First-principles data

1. ZrICl (space group R3m): r²SCAN, without spin-orbit coupling CBM effective mass 0.70 mₑ
2. LiGe2N3 (space group Cmc21): DFT-PBEsol CBM effective mass 0.32 mₑ
3. ReAlSi (space group Imm2): r²SCAN+rVV10 CBM effective mass 0.56 mₑ
4. MgWN2 (space group P63/mmc): DFT (r2SCAN) CBM effective mass 0.52 mₑ
5. PbCrSe2 (space group Cmcm): DFT (r2SCAN) CBM effective mass 0.47 mₑ
6. InGaS3 (space group Ama2): r²SCAN+rVV10 CBM effective mass 0.34 mₑ
7. CsHg2I5 (space group I4/mcm): r²SCAN+rVV10 CBM effective mass 0.37 mₑ
8. Tl5S2I (space group I4/mcm): r²SCAN+rVV10 CBM effective mass 0.26 mₑ
9. Pb4OSe3 (space group P4/nmm): r²SCAN+rVV10 CBM effective mass 0.28 mₑ
10. YCuOSe (space group P4/nmm): DFT (r2SCAN) CBM effective mass 0.33 mₑ
11. alpha-SrCN2: DFT (r2SCAN) CBM effective mass 0.66 mₑ
12. MnVSe (space group F-43m): DFT-PBE CBM effective mass 0.41 mₑ
13. BaAg2S2 (space group P-3m1): r²SCAN+rVV10 CBM effective mass 0.22 mₑ
14. Ba2SnTeO6 (space group Fm-3m): r²SCAN+rVV10 CBM effective mass 0.27 mₑ
15. BiI2Br (space group C2/m): r²SCAN+D4 CBM effective mass 0.40 mₑ
16. YScS3 (space group Cmcm): r²SCAN+rVV10 CBM effective mass 0.60 mₑ
17. RbZnScTe3 (space group Cmcm): r²SCAN+rVV10 CBM effective mass 0.79 mₑ
18. sulvanite Cu3NbS4 (space group P-43m): r²SCAN+rVV10 CBM effective mass 1.24 mₑ
19. Li3Au(OH)2 (space group Pmmn): r²SCAN+D4 CBM effective mass 0.52 mₑ
20. LiZn2GaO4 (space group Pc): DFT (r2SCAN) CBM effective mass 0.32 mₑ
21. Ga2Te5 (space group I4/m): r²SCAN+rVV10 CBM effective mass 0.22 mₑ
22. SrAgP (space group P63/mmc): DFT (r2SCAN) CBM effective mass 0.53 mₑ
23. AgGaTe2 (space group I-42d): r²SCAN+rVV10 CBM effective mass 0.09 mₑ
24. NbSBr (space group R3m): r²SCAN+D4 CBM effective mass 0.89 mₑ
25. PdGeS3 (space group Pmma): r²SCAN+rVV10 CBM effective mass 0.45 mₑ
26. ZnScGaO4 (space group R3m): DFT (r2SCAN) CBM effective mass 0.37 mₑ
27. LuSnSbO6 (space group P312): DFT (r2SCAN) CBM effective mass 0.36 mₑ
28. BiSBr (space group P3m1): r²SCAN+D4 CBM effective mass 0.56 mₑ
29. Ca3PbO4 (space group Pm-3m): DFT (r2SCAN) CBM effective mass 0.78 mₑ
30. Li2BaSrBi2 (space group P-6m2): r²SCAN+rVV10 CBM effective mass 0.42 mₑ
31. HfOS (space group P4/nmm): r²SCAN+rVV10 CBM effective mass 0.39 mₑ
32. Si2OI2 (space group C2/m): r²SCAN+D4 CBM effective mass 0.35 mₑ